{"formula": "silanol-terminated SiO₂ (α-cristobalite, (101) face) with 4.9 single ≡Si–OH sites per nm²", "case": "surface O atom (bonded to H and Si, and to In of the adsorbate; level with the adsorbate-free surface's top heavy atom) beside the adsorbed product of the step O-InMe2* + O3 → O-InMe(OOOMe)* (earlier: InMe3 binds at O-H and loses Me as CH4), coverage 0.61 per nm²", "xc": "HSE06 ΔSCF on r2SCAN+rVV10 geometries", "remark": "its lab check passed, but had no case like this; the product may have lower forms", "O 1s binding energy (referenced to the vacuum level of the adsorbate-free surface, calibrated to one measured line) [eV]": 539.42, "O 1s core-level shift with respect to the substrate line [eV]": 1.47}
{"formula": "clean Pt(111) surface", "case": "reaction Hf(NMe2)4 → C8H23HfN4* + H* (by C-H scission; Hf(NMe2)4 = tetrakis(dimethylamido)hafnium) at a full inhibitor layer of acetylacetone (enol) (bound by Hacac → C5H7O2* + ½ H2; 2.4 per nm²), less one molecule per cell,, 1.67 nm² cell, gas at 10 Pa", "xc": "transition-state theory on rev-vdW-DF2//r2SCAN+rVV10", "remark": "not checked against measurements; with estimated vibrations", "Arrhenius Ea of the reaction from the adsorbed state at 250 °C [eV]": 0.26, "log10(k/s⁻¹) from the adsorbed state at 250 °C": 6.7, "common logarithm of the rate coefficient for the reverse process (per second) at 250 °C": 7.0, "base-10 logarithm of the reactive sticking coefficient, 250 °C": -3.5}
{"formula": "the gas-phase ion-pair formation e⁻ + MoCl5(SH) → MoCl5⁻ + SH⁺ + e⁻", "xc": "r2SCAN-D4//ωB97X-D3(BJ)", "remark": "not checked against measurements", "0 K thermochemical limit for the reaction [eV]": 7.44}
{"formula": "stack of MoSe2, WSe2 and WSe2 (bottom to top) in AbA BcB CbC stacking", "case": "sites lettered from the bottom, anions in capitals, strained to a common lattice", "xc": "HSE06-D3(BJ) on r2SCAN+rVV10 geometries", "remark": "not checked against measurements", "electrostatic potential offset between vacuum plateaus (top minus bottom) [mV]": -17.4, "out-of-plane 2D polarization (positive upward) [pC/m]": -0.154}
{"formula": "Hf₀.₅Zr₀.₅O₂ (polar orthorhombic Pca2₁) doped with Lu on 6.25% of the cation sublattice and charge-balanced by vacancies on 1.56% of O sites", "case": "(001) film at +2% biaxial strain, one quasi-random Hf15Zr15Lu2O63 cell, single domain, axis 1 the long one and 3 along the polarization as counted from fluorite", "xc": "r2SCAN+rVV10", "remark": "not checked against measurements", "piezoelectric stress constant e33 [C/m²]": -1.92, "piezoelectric stress constant e31 [C/m²]": -2.53, "piezoelectric stress constant e32 [C/m²]": -1.78, "piezoelectric stress constant e15 [C/m²]": -0.47, "piezoelectric stress constant e24 [C/m²]": 0.48}
{"formula": "Si substituting for Ni at the coincidence interface of NiAl(110) with O-terminated α-quartz SiO2(0001)", "case": "substituting for Ni 1.9 Å from the interface plane, one solute atom per 1.74 nm², matched at 15:8 surface cells, rotated by 30°, SiO2 strained by 2.9% and 0.8%", "xc": "r²SCAN", "remark": "not checked against measurements; an idealized interface, with no sites tried inside the SiO2; the partner has distorted; the solute relaxes over 1 Å off that site", "segregation energy from substitutional solution in the NiAl bulk (negative when the solute is bound) [eV]": -1.97}
{"formula": "the aqueous cleavage of the Si-O bond of Si(CH3)3-OSiH3 (a cluster model of a low-k organosilicate) by water (helped by NH3)", "case": "3 further explicit waters, etchant at 1 mol/L, direct path with no adduct", "xc": "PBE0-D3(BJ)/SMD//B3LYP-D4", "remark": "this method missed its lab check", "Gibbs free energy of the reactant complex relative to the separated reactants at 25 °C [kJ mol⁻¹]": 25.5, "Gibbs energy of the transition state relative to the separated reactants (Si-O forms, Si-O breaks and H transfer, 25 °C) [kJ/mol]": 96.6, "Gibbs free energy of the product complex relative to the separated reactants at 25 °C [kJ mol⁻¹]": 25.4}
{"formula": "Au", "sg": "Fm-3m", "case": "Cr on Au's site", "xc": "RPBE", "remark": "the same calculation in PBEsol missed its lab check", "isotropic elastic dipole (positive for lattice expansion) [eV]": -1.6}
{"formula": "the gas-phase reaction PH2Ph → PH2 + Ph", "xc": "a collision-limit estimate on CCSD(T)//PBE0-D3(BJ)", "remark": "not checked against measurements; a structure keeps a stray imaginary mode", "log10 of the upper limit to the high-pressure-limit rate constant (s⁻¹) at 200 °C": -19.5, "log10 of the upper limit to the high-pressure-limit rate constant (s⁻¹) at 300 °C": -13.0, "log10 of the upper limit to the high-pressure-limit rate constant (s⁻¹) at 400 °C": -8.4}
{"formula": "otherwise H-terminated Si(001)-2×1", "case": "band of the Ge-N stretch of NH2 bonded to Ge (mixed with the wag of NH2 bonded to Ge; the higher in wavenumber of 2 such; one mode per cell) at the reacting site after the step NH3(g) → NH2* + H* (at the two atoms of one dimer (bare Ge and bare Ge)), 2.4 nm² cell", "xc": "rev-vdW-DF2", "remark": "not checked against measurements; the product may have lower forms", "IR intensity per cell from the dynamic dipole normal to the surface [km/mol]": 0.6}
{"formula": "gas-phase reaction TiCl3(NMe2) → TiCl2(NMe2) + Cl", "xc": "ωB97M(2)//PBE0-D3(BJ)", "bond dissociation enthalpy (BDE) at 298 K [kJ mol⁻¹]": 407.8}
{"formula": "O vacancy in the vicinity of the a-Al₂O₃/a-HfO₂ interface", "case": "1.9 Å into the amorphous Al2O3 from interface 1, total charge +2, reaction: H in the O vacancy + H on a nearby anion → the vacancy + H2", "xc": "HISS + transition-state theory with a kT/h prefactor", "remark": "one path at one site in one model; not checked against measurements", "base-10 logarithm of the zero-point-corrected forward rate in s⁻¹ at 125 °C": 6.8, "base-10 logarithm of the zero-point-corrected forward rate in s⁻¹ at 400 °C": 9.5, "log10 of the ZPE-corrected reverse rate constant in s⁻¹ at 125 °C": 10.9, "log10 of the ZPE-corrected reverse rate constant in s⁻¹ at 400 °C": 12.0}
{"formula": "fully oxygen-covered TiN(111), with the O adatoms extending the N sublattice and a third of them carrying H", "case": "surface O atom (bonded to 3 Ti; accepting an H bond from N; 0.1 Å below the adsorbate-free surface's top heavy atom) beside reacted BuNH2 (turned into C4H12N (with H from the slab, with no bond to the surface)), coverage 1.08 per nm²", "xc": "PBEsol ΔSCF on r2SCAN+rVV10 geometries", "remark": "its lab check passed, but had no case like this; an idealized termination; other products may be lower; the hole is probably overscreened in this small cell", "O 1s core-level binding energy relative to EF (calibrated against one experimental peak) [eV]": 530.48}
{"formula": "amorphous multicomponent oxide with In, Ga and Zn cations in a mole ratio of 4:2:3", "case": "O atom (bonded to 1 In, 1 Ga and 1 Zn at 1.84 to 2.13 Å), defect-free, quenched sample 3", "xc": "LAK on r2SCAN geometries", "remark": "such values missed their lab check; a learned potential made the glass", "¹⁷O quadrupole coupling C_Q (eQV_zz/h) [MHz]": 4.08}
{"formula": "the reaction SiI3CH2CHCH2* → CH2CHCH2* + SiI3* on Si-terminated PtSi(011) (axes b < a < c)", "xc": "harmonic transition-state theory on r2SCAN+rVV10//rev-vdW-DF2", "remark": "the same calculation in rev-vdW-DF2 missed its lab check on barriers; a much lower path may exist; only an estimate, as no saddle converged", "log₁₀ of the forward rate constant kf (s⁻¹) at 200 °C": -2.8, "log₁₀ of the forward rate constant kf (s⁻¹) at 300 °C": 0.2, "log₁₀ of the forward rate constant kf (s⁻¹) at 400 °C": 2.3, "log10 of the reactive sticking probability at 300 °C": -0.1}
{"formula": "rutile TiO₂ with 2 Ti replaced by Al and 1 oxygen vacancy in a supercell of 16 formula units", "case": "lowest arrangement found, (100) film clamped to the lattice of RuO2, space group P1, the ideal rutile cell's axes", "xc": "PBEsol on r2SCAN+rVV10 geometries", "remark": "this method missed its lab check; the rutile cell can't hold a distortion that may lower it", "ion-clamped dielectric constant in the a direction": 6.39, "ε∞ along b": 6.33, "ε∞ along c": 7.11}
{"formula": "hydroxylated monoclinic HfO2(-111), with 2.3 terminal OH and 2.3 bridging OH per nm²", "case": "surface Hf atom (bonded to 6 O, and to Cl of the adsorbate; 1.7 Å below the adsorbate-free surface's top heavy atom; one of 2 alike) beside the adsorbed product of the step O-H* + HfCl4 → O-HfCl3* + HCl, coverage 0.76 per nm²", "xc": "PBEsol ΔSCF on r2SCAN+rVV10 geometries", "remark": "its lab check passed, but had no case like this; the product may have lower forms; less sure for a transition metal in a compound", "Hf 4f7/2 core-level shift with respect to the substrate line [eV]": 0.12}
{"formula": "amorphous multicomponent oxide with In, Ga and Zn cations in a mole ratio of 1:3:6", "case": "O atom (bonded to 1 Ga and 3 Zn; 3.59 Å from the defect) at an O vacancy (charge 0; the missing O was bonded to 1 In and 2 Zn; nearest metals Zn at 1.6 Å, Zn at 1.7 Å, In at 1.9 Å, Zn at 3.0 Å and Zn at 3.0 Å)", "xc": "r²SCAN", "remark": "not checked against measurements; a learned potential made the glass; with the core hole its sign may differ", "initial-state chemical shift of the O 1s binding energy from its mean in the defect-free film [eV]": 0.41, "O 1s binding energy shift in the initial-state approximation, relative to the same atom without the defect [eV]": 0.02}
{"formula": "gaseous AsFCl2", "case": "name: dichlorofluoroarsine", "xc": "PBE0-D3(BJ)//ωB97X-D3(BJ)", "ionisation energy (vertical) [eV]": 11.09}
{"formula": "β-phase Si₃N₄(0001) covered by 6.0 OH and 6.0 NH per nm²", "case": "reaction O-H* + Ru(EtCp)(dmpd) → O-Ru(dmpd)* + EtCpH (Ru(EtCp)(dmpd) = (2,4-dimethylpentadienyl)(ethylcyclopentadienyl)ruthenium), 1.50 nm² cell, gas at 10 Pa", "xc": "transition-state theory on HSE06-D3(BJ)//r2SCAN+rVV10", "remark": "r2SCAN+rVV10 missed its lab check on sticking probabilities; the slab has a lower form; with estimated vibrations", "log₁₀ of the net reaction rate per surface site (s⁻¹) at 150 °C, side reactions ignored": -17.5, "log₁₀ of the net reaction rate per surface site (s⁻¹) at 250 °C, side reactions ignored": -14.1, "log₁₀ of the net reaction rate per surface site (s⁻¹) at 350 °C, side reactions ignored": -11.9, "log₁₀ of the net reaction rate per surface site (s⁻¹) at 450 °C, side reactions ignored": -10.2}
{"formula": "Σ3 (445̄)/(2̄2̄7) [11̄0] asymmetric tilt GB in bcc W", "xc": "RPBE", "remark": "not checked against measurements", "W_sep [J m-2]": 5.85}
{"formula": "InGaZnO₄ (amorphous, bare surface)", "case": "surface Ga atom (bonded to 4 O, and to S of the adsorbate; 1.7 Å below the adsorbate-free surface's top heavy atom) beside intact adsorbed EtSH, coverage 0.86 per nm²", "xc": "r2SCAN on r2SCAN+rVV10 geometries", "remark": "one small patch, and a learned potential made the glass; at best metastable, as a reacted form is lower", "net Bader charge of the gallium atom in the ground state [e]": 1.82, "net Bader charge of the core-ionized gallium atom, core-hole charge included [e]": 2.15}
{"formula": "gaseous YI2(OH)⁻", "case": "doublet, anion of: hydroxodiiodoyttrium", "xc": "ωB97X-D3(BJ)", "ZPVE [eV]": 0.349, "lowest vibrational frequency in the harmonic approximation [cm^-1]": 31, "maximum harmonic vibrational wavenumber [cm^-1]": 4028}
{"formula": "BN (boron nitride)", "sg": "No. 216", "case": "magnesium in an interstitial position, charge +2", "xc": "PBEsol (partly with r2SCAN force constants) + T-matrix", "remark": "not checked against measurements; the defect's scattering is probably a little low; a weak resonance can come from the cell's size; from a small supercell, whose images affect the defect strongly", "ν_res for phonon scattering [THz]": 8.5}
{"formula": "B2 YCd", "sg": "No. 221", "case": "r2SCAN structure", "xc": "r²SCAN", "ballistic-limit conductance per cross-sectional area, current crossing the (001) plane [×10¹⁵ S/m²]": 0.537, "ballistic-limit conductance per cross-sectional area, current crossing the (110) plane [×10¹⁵ S/m²]": 0.601, "ballistic-limit conductance per cross-sectional area, current crossing the (111) plane [×10¹⁵ S/m²]": 0.607}
{"formula": "germanium-I", "case": "phosphorus–vacancy defect pair (P_Ge–V_Ge), at the measured lattice, charge -3, atom: Ge with 5 Ge at 2.50 to 3.22 Å, 2.0 Å from the defect", "xc": "HSE06 ΔSCF on r2SCAN geometries", "remark": "such values missed their lab check; one k-point can split like atoms by about 0.3 eV", "Ge 2p core-level binding energy shift from the defect-free crystal [eV]": -1.24}
{"formula": "N–Lu pair (neutral atoms, isolated)", "case": "lowest electronic state found, positive if the Lu end is positive", "xc": "scalar-relativistic r2SCAN", "μ(R = 0.5 Å) [D]": -1.55, "μ(R = 0.6 Å) [D]": -0.86, "μ(R = 0.7 Å) [D]": -0.13, "μ(R = 0.8 Å) [D]": 0.15, "μ(R = 0.9 Å) [D]": 1.28, "μ(R = 1 Å) [D]": 1.40}
{"formula": "ligand-exchange pathway from TaCl₅ + SiH₂I₂ to TaCl₄I + SiH₂ClI in the gas phase", "xc": "ωB97X-D3(BJ)", "distance between the newly bonded Ta and I atoms in the first product [Å]": 2.61, "MBO(Ta–I) for the new bond in the first product": 1.27, "Hirshfeld charge of Ta in the first product [e]": 0.54, "d(Si–Cl) of the new bond in the second product [Å]": 2.04, "Mayer bond index for the Si-Cl bond formed in the second product": 1.18, "Hirshfeld charge on Si in the second product [e]": 0.30}
{"formula": "the gas-phase reaction CoCp2 + SiH(NH2)3 → CoHCp + Si(NH2)3(cyclo[CHCHCHCHCH])", "case": "second reactant: a molecular model of a hydride on nitride; surface modeled: silicon nitride", "xc": "ωB97X-D3(BJ)", "remark": "another of the model's groups binds in the highest saddle, which may lie too low", "activation entropy at 298 K and 1 bar (from separated reactants, quartet path) [J/(mol K)]": -186.5, "zero-point contribution to the activation enthalpy (from separated reactants, quartet path) [kJ/mol]": 10.7}
{"formula": "amorphous multicomponent oxide with In, Ga and Zn cations in a mole ratio of 2:1:3", "case": "Ga atom (bonded to 5 O; 3.98 Å from the defect) at an O vacancy (charge 0; the missing O was bonded to 2 In and 2 Zn; nearest metals Zn at 1.6 Å, In at 1.7 Å, In at 2.4 Å, Zn at 2.4 Å and Zn at 3.7 Å)", "xc": "r²SCAN", "remark": "such values missed their lab check; a learned potential made the glass", "⁷¹Ga C_Q [MHz]": -15.4, "asymmetry ηQ of the quadrupole coupling tensor": 0.54}
{"formula": "B/P co-doped amorphous silica (3 B and 2 P per 14 Si, Si₂₈B₆P₄O₇₅ supercell)", "case": "one N2 molecule, at one cell's bottleneck, in a ring of 9 Si, 2 B and 11 O atoms, centred 1.99 Å from the nearest atom of the undisturbed glass, closest contact N to B 2.56 Å, at the transition state", "xc": "r2SCAN+rVV10", "remark": "the glass is a bond-switching model", "molecular Bader charge [e]": -0.03, "molecular bond length [Å]": 1.112, "maximum displacement d_max of any glass atom [Å]": 0.83, "distortion energy of the glass matrix [eV]": 0.67}
{"formula": "reaction of H₂O₂ with GeH₂(SiH₃)–OH (model compound for SiGe) in water that cleaves the Ge–O linkage but not the reagent's O–O bond", "case": "3 further explicit waters, etchant at 1 mol/L, associative path", "xc": "LC-ωPBE-D3(BJ)/SMD//B3LYP-D4", "remark": "this method missed its lab check", "Gibbs free energy of the reactant complex relative to the separated reactants at 25 °C [kJ mol⁻¹]": 22.1, "relative Gibbs free energy of TS1 (Ge-O bond forming and 2 H transfers, 25 °C, separated reactants set to zero) [kJ mol⁻¹]": 90.8, "ΔG(INT) vs. separated reactants (adduct, 25 °C) [kJ mol⁻¹]": 90.6, "Gibbs free energy of TS2 (Ge–O bond cleavage with 2 H transfers) relative to the separated reactants at 25 °C [kJ mol⁻¹]": 93.1, "Gibbs free energy of the product complex relative to the separated reactants at 25 °C [kJ mol⁻¹]": 23.2}